Calculated properties

When a Ga atom (bonded to 5 O; 3.92 Å from the defect) at interstitial H (charge -1; as H on metal; nearest metals Zn at 1.7 Å, Zn at 1.8 Å, In at 3.1 Å, In at 3.4 Å and Zn at 3.7 Å) in amorphous InGaZnO4 of low density (5.24 g/cm³) is calculated with HSE06 on r²SCAN geometries (remark: such values missed their lab check; a learned potential made the glass; the structure isn't a minimum in HSE06; usually not the lowest form at this charge; includes a lasting rearrangement of the glass), the nuclear quadrupole coupling constant C_Q of ⁷¹Ga is -15.1 MHz.
When a substrate-free layer, 1.07 nm thick, parallel to the (100) plane of copper (Fm-3m, no. 225) (slab of 6 atomic layers, ordered H adlayer (7.8 atoms/nm²) on the top surface, 300 K, transport along [011]) is calculated with RPBE on rescaled r²SCAN geometries (remark: not checked against measurements), the Sharvin conductance per unit width with EF shifted by -0.2 eV is 8.86 G₀/nm, the Sharvin conductance per unit width with EF shifted by -0.1 eV is 9.23 G₀/nm, the Sharvin conductance per unit width with EF shifted by +0.1 eV is 10.6 G₀/nm and the Sharvin conductance per unit width with EF shifted by +0.2 eV is 11.3 G₀/nm.
When H2S on GaN(0001) with 75% of top Ga sites capped by NH2 and 25% by NH3 (coverage 0.95 × 10¹⁴ cm⁻², molecular state) is calculated with r²SCAN+rVV10 (remark: the slab has an unscreened polarization field), the smallest H-acceptor separation among adsorbate-donated S-H···N hydrogen bonds is 2.27 angstrom and the largest change in d(S–H) from the free to the adsorbed molecule is 0.014 angstrom.
We ran r²SCAN+rVV10 on one triplet O2 molecule in amorphous SiO2 (at one cell's bottleneck, in a ring of 8 Si and 8 O atoms, centred 2.06 Å from the nearest atom of the undisturbed glass, closest contact O to O 2.56 Å, at the transition state) (remark: a learned potential made the glass; the search can miss sites where the gas takes an electron or reacts) and found that its total Bader charge of the molecule is -0.02 e, its fraction of the gas-phase spin moment remaining localized on the molecule is 0.98, its intramolecular bond distance is 1.223 angstrom, its Δr_max of the host atoms is 0.49 angstrom and its strain energy of the glass network is 0.40 eV.
When SiH4 on the Ni/Si-terminated (111) facet of NiSi after preadsorption of 1.3 Cp rings per nm² (surface cell area 1.54 nm²) is calculated with r²SCAN+rVV10//rev-vdW-DF2 (remark: the same calculation in rev-vdW-DF2 missed its lab check on clean surfaces; an adsorbed state may be short-lived; the clean surface's cell may differ in width), the adsorption energy penalty vs. the clean surface (positive = weaker binding) is 0.03 eV.
When the reaction TaH* → Ta* + H* on N-terminated ε-TaN(10-11) is calculated with harmonic transition-state theory on r²SCAN+rVV10//rev-vdW-DF2 (remark: the same calculation in rev-vdW-DF2 missed its lab check on barriers), the lg(k_fwd/s⁻¹) at 200 °C is 5.9, the lg(k_fwd/s⁻¹) at 300 °C is 7.2, the lg(k_fwd/s⁻¹) at 400 °C is 8.1 and the log10 of the reverse rate constant in s⁻¹ at 300 °C, per site at unit coverages is 9.0.
When the H_i–H_i complex in aluminum nitride (charge -1, spin 1/2, about C3v symmetry, nucleus: Al with 4 N at 1.84 to 1.91 Å, 3.97 Å from the atom with the most spin, mean of 3 alike) is calculated with r²SCAN on HSE06 geometries (remark: this charge is never the stable one; the isotropic part lacks core polarization), the a_iso(²⁷Al) is 44.7 MHz and the b(²⁷Al) = (A∥ − A_iso)/2 is 4.03 MHz.
When an F atom (in C4F3; bonded to C; one of 3 alike) of reacted hexafluorobutadiene (split into C4F3 (on Si and Ti) and 3 × F (on Ti)) on clean C54-TiSi2(001) slab (at a coverage of 0.64/nm²) is calculated with r²SCAN+rVV10 (remark: the thin slab distorts; the surface is metastable, as it has a lower form; other products may be lower), the d(F–C) is 1.34 angstrom and the height relative to the topmost heavy atom of the surface before adsorption is 2.8 angstrom.
When the [1-11]-oriented step edge on the (110) face of nickel monoaluminide (Pm-3m, no. 221) (non-reconstructed (3 2 -1) vicinal slab, 1 ML step height, 5.8 Å terrace width) is calculated with GGA-PBEsol, the reduction in step energy per period due to relaxation is 120 meV, the number of missing neighbors within 2.98 Å per step period, in excess of those of the terraces is 4, the translational period parallel to the ledge is 4.96 angstrom and the height difference between adjacent terraces is 2.02 angstrom.
We ran binary-encounter-Bethe (BEB) theory on Hartree-Fock orbitals with an ωB97M-V threshold on gaseous GaMe(iPr) (name: isopropyl(methyl)gallium) (remark: not checked against measurements) and found that its total ionisation cross section σ_ion for 8 eV electrons is 0.248 Å², its total ionisation cross section σ_ion for 10 eV electrons is 0.692 Å², its total ionisation cross section σ_ion for 12 eV electrons is 1.28 Å², its total ionisation cross section σ_ion for 15 eV electrons is 2.53 Å², its total ionisation cross section σ_ion for 20 eV electrons is 5.80 Å² and its total ionisation cross section σ_ion for 30 eV electrons is 10.3 Å².
When an O atom (bonded to 1 Ga and 3 Zn; 2.90 Å from the defect) at an O vacancy holding one H (charge -1; as H on metal; the missing O was bonded to 4 Zn; nearest metals Zn at 1.9 Å, Zn at 2.1 Å, Zn at 2.1 Å, Zn at 2.8 Å and Zn at 3.0 Å) in amorphous 1:1:4 indium-gallium-zinc oxide is calculated with r²SCAN (remark: not checked against measurements; a learned potential made the glass; it may ionize in a larger cell; metals trap two of the electrons, and in HSE06 such forms are almost never as stable as charge +1; without the cell's charged background, about 0.2 eV higher per unit of positive charge; with the core hole its sign may differ), the O 1s binding energy shift in the initial-state approximation, relative to the O mean in the pristine film is -0.03 eV and the initial-state O 1s core-level shift (CLS) from the same atom's binding energy in the pristine structure is 0.05 eV.
When MoO2Br2 adsorbed on OH-terminated amorphous Al2O3 (7.2 OH nm⁻²) (1.11 nm² supercell, gas pressure 10 Pa) is calculated with transition-state theory on ωB97M-V//r²SCAN+rVV10 (remark: not checked against measurements; includes a surface proton's move; one patch of a glass that a learned potential made; the slab has a lower form), the log10(θ) at adsorption-desorption equilibrium for the intact molecule, 250 °C, reactions ignored is 0.0.
We ran optB88-vdW//rev-vdW-DF2 on CH3C(O)CHC(CH2)O on Ru(0001) with 15.7 preadsorbed Si atoms per nm² (surface cell area 1.59 nm²) (remark: the same calculation in rev-vdW-DF2 missed its lab check on clean surfaces; the search may have missed a lower arrangement of the layer) and found that its formation energy (gas-phase references: CH4, H2O, H2) is 3.17 eV.
When Co(CH2CHCH2) adsorbed on Si-terminated CoSi2(111) with 16.1 × 10¹⁴ atoms/cm² of predeposited Si (surface cell area 1.12 nm²) is calculated with rev-vdW-DF2, the nearest surface Si distance from adsorbate Co is 2.17 angstrom, the largest Co-C bond length inside the adsorbate is 2.10 angstrom, the C-H bond length of the adsorbed species is 1.09 angstrom and the C–C bond length in the adsorbate is 1.42 angstrom.
When the product complex (PC) for the silylation CuCl(g) + Si2Cl6(g) → Cu(SiCl3)(g) + SiCl4(g) (total electron spin 0) is calculated with PBE0-D3(BJ)//ωB97X-D3(BJ) (remark: not checked against measurements), the H(298 K) − ΣH(free reactants, 298 K) is -91.5 kJ/mol.
When Sn on Se's site in free-standing monolayer InSe is calculated with r²SCAN+rVV10 (remark: a lower bound, as the guest's own compounds aren't counted; not checked against measurements), the formation energy of the neutral defect (In-rich, Sn from α-Sn) is 1.67 eV and the formation energy of the neutral defect (Se-rich, Sn from α-Sn) is 2.87 eV.
We ran r²SCAN+rVV10 on calcium-doped HfO2, monoclinic P21/c polymorph, 3.12% cation-site substitution, 1.56% of O sites vacant as compensation (film constrained in plane to the (001) net of the polar phase, biaxially strained by -1%, own lowest-energy orientation, alloy modeled by one Hf31CaO63 SQS) (remark: not checked against measurements) and found that its shortest axis of the pseudocubic unit cell is 4.971 angstrom, its intermediate axis length of the pseudocubic unit cell is 5.183 angstrom and its length of the longest pseudocubic cell edge is 5.301 angstrom.
We ran scalar-relativistic CCSD(T) on an isolated neutral Ru–Sn atom pair (lowest state identified, atoms colliding head-on, vs. initial relative kinetic energy) (remark: not checked against measurements) and found that its apsis of the collision at 1 eV is 1.918 angstrom, its apsis of the collision at 3 eV is 1.848 angstrom, its apsis of the collision at 10 eV is 1.691 angstrom, its apsis of the collision at 30 eV is 1.485 angstrom and its apsis of the collision at 100 eV is 1.210 angstrom.
We ran CCSD(T)//PBE0-D3(BJ) on the gas-phase reaction Mo(PhEt)(CO)3 → Mo(CO)3 + PhEt (PhEt: ethylbenzene) (remark: not checked against measurements) and found that its ΔH_diss(298 K) of the bond is 288.5 kJ/mol.
When vacancy-containing SrHfO3 perovskite (1 Sr-site and 1 O-site vacancy in 8 formula units) (min-energy config. found, stress = 0, SG Pm) is calculated with HSE06 on r²SCAN+rVV10 geometries (remark: not checked against measurements), the theoretical energy band gap is 4.37 eV.
When the reaction Ru(EtCp)* + H2 → RuH(EtCp)* + H* (with that H on an atom that held the fragment) on amorphous Si3N4 with 4.3 NH2 and 4.3 NH per nm², carrying the product of N-H* + Ru(EtCp)(dmpd) → N-Ru(EtCp)* + Hdmpd (1.16 nm² supercell, gas pressure 10 Pa) is calculated with transition-state theory on rev-vdW-DF2//r²SCAN+rVV10 (remark: not checked against measurements; a higher saddle may lie on the way; an unconfirmed saddle; from a constrained structure, not a true saddle; its edge-sharing tetrahedra may be unusually reactive; one patch of a glass that a learned potential made; the precursor's own reaction is doubtful; the reference surface relaxed to a lower form; the slab has a lower form), the base-10 logarithm of the reverse rate coefficient in s⁻¹ at 250 °C is 5.4.
When an N vacancy near the interface of Si2N2O on Si(001) (3.2 Å into the amorphous Si2N2O from interface 2, at a site bonded to 3 Si) is calculated with TASK (remark: one site in one model; shallow levels aren't counted), the stable charge state at the Si VBM is 1 e and the stable charge state at the Si CBM is -1 e.
When dicobalt hexacarbonyl tert-butylacetylene adsorbed on Ir(111), with a quarter layer of O in fcc hollows (2×2) (coverage 0.98 per nm², intact) is calculated with r²SCAN+rVV10 (remark: at best metastable, as a reacted form is lower in r2SCAN+rVV10), the substrate deformation energy E_def,sub is 0.34 eV, the adsorbate preparation energy is 1.77 eV, the E_int between the deformed adsorbate and surface is -3.60 eV and the nonlocal dispersion contribution to the adsorption energy is -1.33 eV.
We ran ωB97M-V without VV10//ωB97X-D3(BJ) on gaseous ZrO(OH) (name: hydroxooxozirconium) and found that its dipole moment μ is 3.04 D.